Calculated properties

## non-crystalline In–Ga–Zn oxide with [In]:[Ga]:[Zn] = 3:2:1, O atom (bonded to 3 In and 1 Ga; 2.88 Å from the defect) at an O vacancy holding two H (charge 0; as two H on metals; the missing O was bonded to 1 In and 2 Ga; nearest metals Ga at 2.1 Å, In at 2.1 Å, Ga at 2.4 Å, Ga at 3.2 Å and In at 3.7 Å)
HSE06 on r2SCAN geometries results
remark: such values missed their lab check; a learned potential made the glass
C_Q(¹⁷O): 2.03 MHz

## low-cristobalite SiO<sub>2</sub>(101) carrying 4.9 single (Q³) SiOH groups per 100 Å², reaction O-Si(OEt)3* + H2 → O-SiH(OEt)2* + EtOH (co-reactant's ligand exchange; following O-H* + Si(OEt)4 → O-Si(OEt)3* + EtOH; the grafted Si is bonded to one O of the surface), simulation cell of area 1.63 nm²
transition-state theory on RPBE//r2SCAN+rVV10 results
remark: r2SCAN+rVV10 missed its lab check on barriers
log10 of the reaction rate per free site (s⁻¹) from the gas phase at 1 Torr and 100 °C: -27.2
log10 of the reaction rate per free site (s⁻¹) from the gas phase at 1 Torr and 200 °C: -20.6
log10 of the reaction rate per free site (s⁻¹) from the gas phase at 1 Torr and 300 °C: -16.3
log10 of the reaction rate per free site (s⁻¹) from the gas phase at 1 Torr and 400 °C: -13.3

## CH3C(CH2)(CH3)NH2 adsorbed on Co(0001)
RPBE//rev-vdW-DF2 results
remark: the same calculation in rev-vdW-DF2 missed its lab check
formation energy taking CH<sub>4</sub>(g), NH<sub>3</sub>(g) and H<sub>2</sub>(g) as reference states: 4.15 eV

## isolated slab with 8 metal-atom layers built from bulk ferroelectric Pca21 HfO<sub>2</sub> in the (101) orientation, clean slab at +1.5% equibiaxial strain, polar axis along [001]
HSE06 on r2SCAN+rVV10 geometries results
remark: not checked against measurements; it may have no barrier to the lower form; only metastable
E<sub>vac</sub>(P+ face) − E<sub>vac</sub>(P− face): -1.70 eV

## gas-phase ligand exchange Cu(iPr-amd) + Al(N(CH3)2)3 → Cu(N(CH3)2) + Al(N(CH3)2)2(iPr-amd), iPr-amd: N,N'-diisopropylacetamidinate
r2SCAN-D4//ωB97X-D3(BJ) results
remark: not checked against measurements
ΔH<sub>rxn</sub> at 298 K: -35.5 kJ/mol

## magnesium oxide (Fm-3m), technetium at the magnesium position, charge +3, spin 1, about D4h symmetry, nucleus: Mg with 6 O at 2.03 to 2.18 Å, 3.06 Å from the atom with the most spin, mean of 8 alike
PBEsol on HSE06 geometries results
remark: the isotropic part lacks core polarization
isotropic part of the ²⁵Mg hyperfine tensor: -1.44 MHz
axial component b of the ²⁵Mg hyperfine tensor (A<sub>∥</sub> = A<sub>iso</sub> + 2b): -0.23 MHz

## 4H-silicon carbide, silicon monovacancy complexed with sulfur at the carbon position, 4H polytype, charge -1, spin 1/2, on the hexagonal site of C and the quasi-cubic site of Si, about C1 symmetry, nucleus: C with 3 Si at 1.84 to 1.85 Å, with the most spin
r2SCAN on HSE06 geometries results
remark: in a test radical the isotropic part was over 25% off the all-electron value
isotropic ¹³C hyperfine coupling constant: 153 MHz
anisotropic ¹³C HFC A<sub>aniso</sub> (A∥ = A<sub>iso</sub> + 2A_aniso): 62.3 MHz

## elementary step CH<sub>3</sub>C(CH<sub>3</sub>)OH* + * → CH<sub>3</sub>C(CH<sub>2</sub>)OH* + H* on Pt(111)
harmonic transition-state theory on rev-vdW-DF2 results
remark: this method missed its lab check on barriers
200 °C forward rate constant, log10(k/s⁻¹): 6.2
300 °C forward rate constant, log10(k/s⁻¹): 7.4
400 °C forward rate constant, log10(k/s⁻¹): 8.2
common logarithm of the rate constant of the back reaction in s⁻¹ per site, at 300 °C and unit coverages: 4.7

## rhodium aluminide (Pm-3m), vacancy-mediated migration of palladium, Rh sublattice, paired with V_Rh, rich limits at the elemental references or the onset of spontaneous vacancy formation, other compounds not considered
optB86b-vdW on r2SCAN geometries results
remark: the same calculation in r2SCAN missed its lab check; an upper bound; diffusion in real samples may be far faster
E<sub>a</sub> for diffusion, equilibrium c<sub>v</sub>, Rh-rich: 4.91 eV
E<sub>a</sub> for diffusion, equilibrium c<sub>v</sub>, Al-rich: 3.17 eV

## the reaction HI* → H* + I* on Rh(111) precovered with 1.9 (MeCp) per nm², 1.57 nm² cell
r2SCAN+rVV10//rev-vdW-DF2 results
remark: the same calculation in rev-vdW-DF2 missed its lab check on clean surfaces' barriers; a bond is so stretched that an adsorbate may be little more than its pieces; includes a transfer of charge that depends on the cell, and is probably overstated; the saddle is mainly another motion than the bond's breaking; the slab's lower magnetic state isn't used
transition-state energy relative to the adsorbed reactant: 0.10 eV

## θ-alumina, silicon at the aluminum position complexed with silicon at the aluminum position, charge +1, spin 1/2, on the Al site with 4 O at a mean 1.77 Å and the Al site with 4 O at a mean 1.77 Å, about Cs symmetry, nucleus: Al with 6 O at 1.86 to 2.00 Å, 3.31 Å from the atom with the most spin
PBEsol on HSE06 geometries results
remark: this charge is never the stable one
aluminum-27 nuclear quadrupole coupling eQV_zz/h: 3.41 MHz
spin density integrated over the atom's Voronoi cell: 0.020 electrons

## zinc-blende CdTe (F-43m), interstitial Na, in the growth that favours it most, with chemical potentials relative to the elements of -1.19 eV for Na
r2SCAN+rVV10 with HSE06 band edges results
remark: a lower state may be missing; not checked against measurements
ΔE<sub>f</sub>(q = +1) with the Fermi energy at the VBM: -0.65 eV
ΔH<sub>f</sub> (E<sub>F</sub> = E<sub>VBM</sub> + E<sub>g</sub>/2): 0.14 eV

## zinc oxide (P6<sub>3</sub>mc), cleavage fracture on (0001) planes, wurtzite, cleavage between layers spaced by 1.98 Å, complementary Zn- and O-terminated faces
r2SCAN results
decohesion energy without relaxation at a separation of 0.15 Å beyond the equilibrium interplanar spacing: 0.159 J m⁻²
decohesion energy without relaxation at a separation of 0.3 Å beyond the equilibrium interplanar spacing: 0.506 J m⁻²
decohesion energy without relaxation at a separation of 0.45 Å beyond the equilibrium interplanar spacing: 0.929 J m⁻²
decohesion energy without relaxation at a separation of 0.6 Å beyond the equilibrium interplanar spacing: 1.368 J m⁻²
decohesion energy without relaxation at a separation of 0.8 Å beyond the equilibrium interplanar spacing: 1.918 J m⁻²
decohesion energy without relaxation at a separation of 1.05 Å beyond the equilibrium interplanar spacing: 2.494 J m⁻²

## dissociation of adsorbed Al(C<sub>2</sub>H<sub>5</sub>)I into adsorbed AlI and C<sub>2</sub>H<sub>5</sub> on the Al-terminated (110) surface of D0₂₃ ZrAl<sub>3</sub>
optB88-vdW//rev-vdW-DF2 results
remark: the same calculation in rev-vdW-DF2 missed its lab check
transition-state energy relative to the adsorbed reactant: 0.46 eV

## wurtzite GaN with 4.17% Be and 4.17% Hf on the cation sublattice, fully relaxed, single Ga<sub>44</sub>Be<sub>2</sub>Hf<sub>2</sub>N<sub>48</sub> SQS
PBEsol results
remark: not checked against measurements
thickness coupling coefficient kt²: 1.7 %

## amorphous In-Ga-O with In:Ga = 1:5, O atom (bonded to 1 In and 2 Ga; 1.86 Å from the defect) at interstitial H (charge +1; as a hydroxyl; nearest metals Ga at 2.4 Å, Ga at 2.6 Å, Ga at 2.7 Å, In at 2.8 Å and In at 2.9 Å)
r2SCAN results
remark: such values missed their lab check; a learned potential made the glass
C_Q(¹⁷O): -4.73 MHz
η (EFG): 0.62